DFT-r2SCAN predicts that a neutral C interstitial defect (C<sub>i</sub>) in Pd-Cu-Ga compound Pd<sub>6</sub>CuGa (space group P4/mmm, #123) (32-atom cell, from the pure elements) has an E<sub>f</sub> of 1.66 eV.